## the reaction H2* → 2 H* on Al-terminated Al3Ti(110) precovered with 17.1 Al per nm², 1.4 nm² cell
rev-vdW-DF2 results
remark: DFT didn't follow the whole path
stretched H–H distance of the dissociating bond in the transition state: 1.32 Å
ν‡ (magnitude of the imaginary frequency, fixed slab): 1084 cm^-1
net Bader charge of the adsorbate at the transition state: -0.97 e
zero-point energy contribution to the forward activation barrier: -0.08 eV